Computed values

fluorite-type PtGa2 [Fm-3m] was studied in GGA-PBEsol (remark: not checked against measurements), where its electron-phonon coupling constant λ equals 0.663, its transport electron-phonon coupling constant λ_tr equals 0.645 and its logarithmic average phonon energy ω_log equals 8.41 meV.

the gas-phase dissociative electron attachment e⁻ + Zn(OMe)2 → Zn(OMe) + OCH3⁻ was studied in CCSD(T)//ωB97X-D3(BJ) (remark: not checked against measurements), where its thermochemical threshold energy at 0 K equals 2.17 eV.

Within LAK ΔSCF on r2SCAN geometries, an O atom (neighbours In at 2.04 Å (which has 5 O), In at 2.05 Å (5 O), In at 2.09 Å (4 O); 2.63 Å from the defect) at interstitial H (charge -1; as H on metal; nearest metals In at 1.9 Å, In at 2.3 Å, Zn at 2.6 Å, Zn at 2.9 Å and In at 3.2 Å) in In-Zn-O in the amorphous phase (In:Zn at. ratio 5:1) (remark: not checked against measurements; a learned potential made the glass; usually not the lowest form at this charge; without the cell's charged background, about 0.2 eV higher per unit of positive charge) is found to have a core-level O 1s binding-energy shift (relative to its element's mean in the defect-free film) of -0.32 eV.

Within GGA-PBEsol, HfO2:Al,F (P21/c monoclinic) with 6.25% cation-site Al and 3.12% anion-site F (relaxed lattice parameters and positions (zero stress), one Hf30Al2O62F2 SQS, no configurational averaging) (remark: not checked against measurements) is found to have a shortest edge of the pseudocubic cell of 5.087 Å, a middle edge of the pseudocubic cell of 5.134 Å and a longest edge of the pseudocubic cell of 5.284 Å.

polar orthorhombic (Pca21) Hf0.5Zr0.5O2 with Ti on 6.25% of the cation sites ((001) film at -1% biaxial strain, one quasi-random Hf15Zr15Ti2O64 cell, uniform polarization reversal through the tetragonal structure) was studied in r2SCAN meta-GGA (remark: the same calculation in r2SCAN+rVV10 missed its lab check; real films switch at far lower fields), where its intrinsic coercive field from the path's steepest slope (forward) equals 12.3 MV/cm and its intrinsic coercive field from the path's steepest slope (backward) equals 22.6 MV/cm.

Within ωB97M-V//ωB97X-D3(BJ), the dissociation of gaseous CH2FBr⁺ into CH2F and Br⁺ (remark: not checked against measurements) is found to have a dissociation energy at 0 K of 3.90 eV.

Within LAK on r2SCAN geometries, an O atom (bonded to 2 In and 2 Zn; 3.53 Å from the defect) at an O vacancy holding two H (charge +2; as one H on metal and a hydroxyl; the missing O was bonded to 1 In, 1 Ga and 1 Zn; nearest metals In at 2.0 Å, Ga at 2.0 Å, Zn at 2.5 Å, Zn at 2.9 Å and Ga at 2.9 Å) in a-InGaZnO4 model prepared by cooling at 3 K/ps (remark: such values missed their lab check; a learned potential made the glass) is found to have a quadrupole coupling C_Q of ¹⁷O of 2.38 MHz.

Within B3LYP-D4/C-PCM, the first transition state in the aqueous cleavage of the Si-N bond of Si(NHSiH3)2F-NHSiH3 (a cluster model of silicon nitride) by F⁻ with NH4⁺ (3 further explicit waters, etchant at 1 mol/L, its parts already together, associative path; at this point: Si-F forms) is found to have a Si-N distance (bond to the leaving group) of 1.708 Å, a magnitude of the imaginary frequency of 76 cm-1, a Si-F distance (forming bond) of 2.641 Å and an angle between the forming bond and the bond to the leaving group of 80 degrees.

Within a collision-limit estimate on ωB97M-V//PBE0-D3(BJ), the gas-phase reaction CoCp(cod) → CoCp + cod (cod: 1,5-cyclooctadiene) (remark: not checked against measurements; unsure, as CCSD(T) disagrees) is found to have a log10 of an upper bound on the high-pressure rate constant in s⁻¹ (200 °C) of -4.7, a log10 of an upper bound on the high-pressure rate constant in s⁻¹ (300 °C) of -0.4 and a log10 of an upper bound on the high-pressure rate constant in s⁻¹ (400 °C) of 2.7.

Within RPBE on rescaled rev-vdW-DF2 geometries, W in place of one Si atom in the top plane of the Si-terminated hexagonal MoSi2(10-11) surface (remark: the same calculation in rev-vdW-DF2 missed its lab check on pure metals) is found to have a substitution energy (W taken from solid W, Si returned to solid Si) of 2.23 eV and a segregation energy (from the like site 4.5 Å deep, negative if this site is favored) of -0.21 eV.

The reaction MoCl5 → MoCl4* + Cl* at a full inhibitor layer of hexanethiol (bound by HexSH → C6H13S* + ½ H2; 5.6 per nm²), less one molecule per cell, on clean TiN(100) surface (1.78 nm² supercell) was studied in rev-vdW-DF2//r2SCAN+rVV10 (remark: not checked against measurements; other bonds change too; the inhibitors move aside, over an unknown barrier), where its reaction energy (from the separated reactants to the adsorbed products) equals -3.03 eV.

Within rev-vdW-DF2, the C adatom layer on the Si/Ti-terminated TiSi2(131) slab (Strukturbericht C54, bulk lattice parameters a < b < c) (surface cell area 1.11 nm²) (remark: the surface itself rearranges; lies above a mixture of thinner and denser layers in rev-vdW-DF2; may be far too high, as forms that rebuild the surface were set aside) is found to have a work function (9.0 per nm²) of 4.86 eV and a mean Bader charge per adsorbate (9.0 per nm²) of -2.28 e.

the gas-phase dissociative ionization e⁻ + MoCp2Cl → MoCp2 + Cl⁺ + 2 e⁻ was studied in r2SCAN-D4//ωB97X-D3(BJ) (remark: not checked against measurements), where its thermochemical threshold energy at 0 K equals 16.59 eV.

gaseous Fe(CO)3(NCMe) (name: (acetonitrile)tricarbonyliron) was studied in ωB97M-V//ωB97X-D3(BJ) (remark: not checked against measurements), where its vertical ionization energy equals 6.62 eV, its adiabatic electron affinity equals 0.53 eV and its anion vertical detachment energy equals 1.02 eV.

wurtzite GaN doped with 33.3% Sc on the cation sites (relaxed lattice parameters and positions (zero stress), one Ga32Sc16N48 SQS, no configurational averaging) was studied in r2SCAN meta-GGA, where its lattice constant a equals 3.304 Å and its lattice constant c equals 5.208 Å.

Within PBEsol ΔSCF on r2SCAN+rVV10 geometries, a Zn atom (bonded to 2 C, and to N of the surface) of intact adsorbed ZnEt2 on β-Si3N4 (0001) with surface densities of 6.0 nm⁻² for NH2 and 6.0 nm⁻² for NH (coverage 0.67 × 10¹⁴ cm⁻²) (remark: not checked against measurements) is found to have a core-level Zn 2p3/2 binding-energy shift (relative to Zn bonded to 2 C in gaseous ZnEt2) of -3.05 eV.

the gas-phase reaction cyclo[CH2CH2CH2CH2CH2CH2] → cyclo[CH2CH2CH2CH2CH2CH] + H was studied in PBE0-D3(BJ), where its reaction enthalpy at 298 K equals 395.0 kJ/mol and its reaction entropy at 298 K and 1 bar equals 141 J/(mol K).

Within optB88-vdW//r2SCAN+rVV10, the reaction Mo(C6H6)2 → Mo(C6H6)* + C6H6 on hydroxylated m-ZrO2(-111) surface (4.5 bridging OH/nm²) (1.33 nm² supercell) (remark: r2SCAN+rVV10 missed its lab check on barriers; a lower path may exist; from a constrained structure, not a true saddle) is found to have an activation barrier (from the adsorbed state) of 2.12 eV.

P42/nmc-phase HfO2 whose cation sites are 6.25% Nd and whose O sites are 1.56% vacant, the vacancies compensating the dopant (relaxed lattice parameters and positions (zero stress), one Hf30Nd2O63 SQS, no configurational averaging) was studied in r2SCAN+rVV10 (remark: the tetragonal cell is distorted, and is tetragonal only on average), where its volume per cation site equals 33.53 Å³.

Within r2SCAN+rVV10//rev-vdW-DF2, the reaction of adsorbed HI with adsorbed O to form adsorbed OH and adsorbed I on molybdenum (321) (remark: the same calculation in rev-vdW-DF2 missed its lab check) is found to have an activation barrier from the separately adsorbed reactants of 0.07 eV.

gaseous Zr(vinyl)4 (name: tetravinylzirconium) was studied in binary-encounter-Bethe (BEB) theory on Hartree-Fock orbitals with an ωB97M-V threshold (remark: not checked against measurements; Hartree-Fock's electronic state may differ from DFT's), where its total electron-impact ionization cross section at 70 eV equals 24.5 Å², its total electron-impact ionization cross section at 100 eV equals 23.6 Å², its total electron-impact ionization cross section at 200 eV equals 18.4 Å², its total electron-impact ionization cross section at 500 eV equals 10.7 Å² and its total electron-impact ionization cross section at 1000 eV equals 6.45 Å².

Within LAK on r2SCAN geometries, a Zn atom (bonded to 4 O; 3.15 Å from the defect) at interstitial H (charge -1; as H on metal; nearest metals In at 1.9 Å, In at 2.0 Å, Zn at 2.5 Å, Ga at 2.7 Å and Zn at 3.1 Å) in amorphous oxide with a metal composition of In:Ga:Zn = 2:2:1 (remark: such values missed their lab check; a learned potential made the glass; usually not the lowest form at this charge; includes a lasting rearrangement of the glass) is found to have a quadrupole coupling C_Q of ⁶⁷Zn of 20.7 MHz.

nitrogen substituting for oxygen in amorphous indium gallium zinc oxide (In:Ga:Zn = 3:2:1) (threefold O site in the pristine host, with Ga at 1.84 Å and In at 2.08 and 2.11 Å) was studied in r2SCAN meta-GGA (remark: a learned potential made the glass; not checked against measurements, and a related check on crystals missed; a single hole may be bound too weakly; one site in one model), where its effective correlation energy U equals 0.52 eV.

the scandium–antimony neutral-atom pair in isolation (lowest state found, a positive value means Sb is the positive end of the dipole) was studied in scalar-relativistic r2SCAN, where its dipole moment (0.6 Å apart) equals -3.47 D, its dipole moment (0.7 Å apart) equals -1.91 D, its dipole moment (0.8 Å apart) equals -2.69 D, its dipole moment (0.9 Å apart) equals -4.76 D, its dipole moment (1 Å apart) equals -5.50 D and its dipole moment (1.1 Å apart) equals -5.53 D.